DFT results

Crystal	Space group	Theory	Result
RbCaNpBr6	P-31c, #163	r2SCAN+rVV10 shifted to the HSE06 gap	photon energy at which the direct absorption coefficient reaches 1 μm⁻¹ 5.01 eV; calculated offset of the absorption onset above the band gap 1.22 eV; photon energy at which the direct absorption coefficient reaches 10 μm⁻¹ 5.11 eV; direct absorption coefficient at 589 nm 0.00 per μm; photovoltaic efficiency limit of a 0.5 μm film from direct optical transitions 0.1 %
LaCuSe2	P2/m, #10	DFT-HSE06	calculated minimum vertical gap between the valence and conduction bands 2.03 eV; calculated band-gap energy (incl. SOC) 1.79 eV